Simulation summary

| Formula | Symmetry | System | Functional | Remark | Result |
|---|---|---|---|---|---|
| 1T'-TaTe2 | #12 | Ti-for-Ta substitution (site 1 of 2), 1-in-9 replacement | r2SCAN+D3(BJ) | - | D(E) averaged from about 0.4 eV below to about 0.4 eV above EF 0.418 states/eV per atom |
| monoclinic Ag-Cu-In compound AgCu8In3 | #8 | neutral vacancy on the In sublattice (next to 3 Ag, 12 Cu and 1 In), 36-atom simulation cell | MS0 | - | D(E) averaged from about 0.4 eV below to about 0.4 eV above EF 0.355 states/eV per atom |
| monoclinic Sn2Si6C5Ge3 | #6 | neutral vacancy on the Si sublattice (site 6 of 6), 32-atom simulation cell | r2SCAN | - | D(E) averaged from about 0.4 eV below to about 0.4 eV above EF 0.129 states/eV per atom |
| Sn2GeSi4C3 | Cm | - | HSE12 | - | D(E) averaged from about 0.4 eV below to about 0.4 eV above EF 0.116 states/eV per atom |
| D019 Ti3Sn | - | Na-for-Sn substitution, 1-in-6 replacement | HSE12 | - | D(E) averaged from about 0.4 eV below to about 0.4 eV above EF 0.549 states/eV per atom |
| hexagonal nickel silicide (Ni2Si3) | #194 | - | HSE12s | - | D(E) averaged from about 0.4 eV below to about 0.4 eV above EF 0.224 states/eV per atom |
| Sc3Cu4Si2 | P-62m | neutral Cu-on-Si antisite, 27-atom cell | r2SCAN | - | D(E) averaged from about 0.4 eV below to about 0.4 eV above EF 0.564 states/eV per atom |
| orthorhombic Y-Cu-Ga compound YCu3Ga2 | #65 | neutral vacancy on the Y sublattice, 36-atom simulation cell | HSE06 | - | D(E) averaged from about 0.4 eV below to about 0.4 eV above EF 0.318 states/eV per atom |
| TiV2Ru | F-43m | - | rev-vdW-DF2 | - | D(E) averaged from about 0.4 eV below to about 0.4 eV above EF 1.175 states/eV per atom |
| tetragonal Sr2Ag4SbAs3 | #115 | neutral interstitial Sb, 30-atom simulation cell | HSE06 | - | D(E) averaged from about 0.4 eV below to about 0.4 eV above EF 0.189 states/eV per atom |
| cubic Mn-Rh-Co-Zn compound MnRhCoZn | #216 | neutral Co-on-Zn antisite defect, 32-atom simulation cell | PBEsol | - | D(E) averaged from about 0.4 eV below to about 0.4 eV above EF 1.017 states/eV per atom; electron spin polarization in an energy window around EF 31.93 %; total spin moment per cell 31.75 μ_B; maximum local spin moment 2.970 μ_B |
| Ti8N3O | C2/m | neutral N interstitial, 36-atom cell | HSE06 | - | D(E) averaged from about 0.4 eV below to about 0.4 eV above EF 0.373 states/eV per atom |
| hexagonal Au-Zn-Sn compound Au2Zn3Sn2 | #194 | neutral interstitial Au, 42-atom simulation cell | HSE06 | doubtful: a label or description may not fit the structure that was computed | D(E) averaged from about 0.4 eV below to about 0.4 eV above EF 0.277 states/eV per atom |
| CoNiCuSi | F-43m | Ir substituting for Co, 1 in 8 | EV93 | - | D(E) averaged from about 0.4 eV below to about 0.4 eV above EF 0.590 states/eV per atom; electron spin polarization in an energy window around EF -1.17 % |
| A15 Mo3Ir | - | Cd-for-Ir substitution, 1-in-8 replacement | r2SCAN+rVV10 | - | D(E) averaged from about 0.4 eV below to about 0.4 eV above EF 0.986 states/eV per atom |
| orthorhombic Mo3ReS6Se2 | #44 | - | LDA | - | D(E) averaged from about 0.4 eV below to about 0.4 eV above EF 0.288 states/eV per atom |